Simulation summary

According to r²SCAN on HSE06 geometries, the Hf_Al–C_Al pair in alpha-Al₂O₃ (space group No. 167) (+1 charge state, S = 1/2, symmetry close to C3) (remark: this charge is never the stable one) has a spin population summed over all Al atoms of 0.04 electrons, a spin population summed over all C atoms of 0.69 electrons, a spin population summed over all Hf atoms of 0.00 electrons and a spin population summed over all O atoms of 0.27 electrons.

According to PBEsol on HSE06 geometries, Sr on Al's site in wurtzite AlN (space group P63mc) (charge 0, spin 1/2, about Cs symmetry) has a spin population summed over all Al atoms of 0.02 electrons, a spin population summed over all N atoms of 0.93 electrons and a spin population summed over all Sr atoms of 0.06 electrons.